First-principles data

rev-vdW-DF2 predicts that the band of the N-H stretch of hydrogen-bonded NH bonded to Hf and Si (one mode per cell) at the reacting site after the step N-H* + HfCl4 → N-HfCl3* + HCl on NH₂/NH-terminated β-Si₃N₄(101̄0) (4.5 NH₂ nm⁻², 4.5 NH nm⁻²) (1.3 nm² cell) (remark: the product may have lower forms) has a mean length of the stretching bonds of 1.031 Å.
r2SCAN predicts that Ti on Zr's site in monoclinic ZrO2 (P21/c) (net spin 0 μB at charge 0 and 1 μB at charge -1) (remark: from an extrapolated curve; such barriers missed their lab check, and real ones can be far lower) has a classical capture barrier from the configuration-coordinate curves (electron capture at charge 0) of 0.00 eV and a Marcus capture barrier (electron capture at charge 0) of 0.00 eV.
TASK gives a C dangling bond (backed by three Si) with added OH near the interface of Al2O3 on 4H-SiC(0001) (1.1 Å into the 4H-SiC from interface 2, the C face, (000-1), of 4H-SiC against Al2O3) (remark: one site in one model; shallow levels aren't counted; a lower structure may be missing; the passivant also bonds to other atoms; the passivant doesn't stay bonded at the defect; the defect moves or rebonds away from this site; its depth differs with its charge) a stable charge with the Fermi level at the VBM of 4H-SiC of 1 e and a stable charge with the Fermi level at the CBM of 4H-SiC of 0.00 e.
r2SCAN predicts that interstitial C in alpha-Al2O3 (R-3c) (in the lowest form on its migration path) (remark: depends on the cell's size; a rival form or path lies close; an unsure charge correction; not checked against measurements) has a relaxation volume (charge +4, Fermi level at the valence band top) of 13.7 Å³ and a relaxation volume (charge +4, Fermi level at the conduction band bottom) of 45.5 Å³.
optB86b-vdW on r2SCAN geometries predicts that vacancy-mediated Mn diffusion in niobium trialuminide (#139) (on Al's site, paired with a vacancy of Al) (remark: not checked against measurements; activation energies built on it missed their lab check) has a migration barrier (within the (001) plane) of 1.17 eV, a upper bound on the migration barrier (in all three dimensions) of 1.37 eV and a top of the highest hop in which the guest moves (above the lowest guest-vacancy pair) of 1.17 eV.
PBEsol predicts that the band of the W-C stretch of CH bonded to two C and W (mixed with the symmetric W-C stretch of CH bonded to two C and two W; C-C stretch of CH bonded to two C and W; the lower in wavenumber of 2 such; one mode per cell) at the reacting site after the step RuCp2 → Ru(C5H5)* + C5H5* on bare W(110) (1.1 nm² cell) (remark: not checked against measurements; the product may have lower forms) has an infrared intensity (per cell, field normal to the surface) of 0.0 km/mol.
r2SCAN-D4//ωB97X-D3(BJ) predicts that the initial complex of HfH₂I₂ with AlH₃ on the gas-phase ligand-exchange pathway to HfH₃I + AlH₂I (singlet) (remark: not checked against measurements) has an enthalpy at 298 K relative to the separated reactants of -188.5 kJ/mol.
DD-r2SCAN gives substitutional C on the O site (C_{O}) in polar orthorhombic hafnium(IV) oxide (#29) (on the O site with 4 Hf neighbours at a mean 2.18 Å, net spin 1 μB at charge +3 and 0 μB at charge +2) (remark: it has rearranged away from the named sites; such values missed their lab check) an emission width at 0 K (electron capture at charge +3) of 0.52 eV and an emission width at 0 K (hole capture at charge +2) of 0.54 eV.